Computed values

HCl-treated amorphous HfO₂ with 0.8 HCl/nm² adsorbed on a surface that started with 6.7 OH/nm², A = 1.20 nm² per surface cell by r2SCAN+rVV10 (remark: a rebuilt layer, which a real surface needn't reach; one patch of a glass that a learned potential made) -> mean Bader charge before the modification (surface O bonded to 1 H of the added atoms) -1.26 e, mean Bader charge after the modification (surface O bonded to 1 H of the added atoms) -1.26 e
monolayer MoS2, after replacing 2.9 S per nm² by 2 O each, 1.40 nm² cell by r2SCAN+rVV10 (remark: a rebuilt layer, which a real surface needn't reach; this coverage is unstable against its neighbours, or a lower structure was missed) -> mean Bader charge before the modification (surface S bonded to 3 O of the added atoms) -0.66 e, mean Bader charge after the modification (surface S bonded to 3 O of the added atoms) 2.50 e